Compound	Space group	Method	Result
rhombohedral Ac$_{2}$IrBr	R$\bar{3}$m, rhombohedral	r2SCAN+rVV10	wavelength (dip in reflectance) 500 nm; reflectance (dip in reflectance) 26 %
triclinic Zn$_{3}$Ga$_{3}$Al$_{2}$	P$\bar{1}$, triclinic	r2SCAN	resistivity times mean free path along worst axis 9.35 ×10⁻¹⁶ Ω m²
monoclinic Sc$_{2}$HfZr$_{3}$N$_{6}$	C2/m, monoclinic	r2SCAN	daylight through a 10 nm film 81 %; width of hyperbolic range 0.00 eV; mean interband ε2 from 800 to 2500 nm 13
Ba2MnPt4Ga3	P-4m2	r2SCAN	nearest neighbours (Pt–Ga) 2.56 Å; nearest neighbours (Mn–Pt) 2.62 Å; nearest neighbours (Ba–Pt) 3.42 Å
CaZn2In2	I4/mmm	r2SCAN	colour CIELAB (L*) 81; colour CIELAB (a*) 4; colour CIELAB (b*) -3; colour CIELAB (C*) 5
Sr2SiTe2Se2	P21/m	r2SCAN+rVV10	mean Bader charge (Sr) 1.53 e; mean Bader charge (Si) 1.62 e; mean Bader charge (Te) -1.01 e; mean Bader charge (Se) -1.33 e
monoclinic Rb$_{2}$PaI$_{4}$Br$_{2}$	C2/m, monoclinic	r2SCAN+rVV10	calculated band gap 1.18 eV
cubic CsNbN$_{2}$	Fd$\bar{3}$m, cubic	r2SCAN	electron density of states mass 0.69 m_e; effective density of conduction states at 300 K 1.4e+19 per cm³; distance to the next conduction band 0.00 eV; hole mass 0.57 m_e; hole density of states mass 4.3 m_e; effective density of valence states at 300 K 2.2e+20 per cm³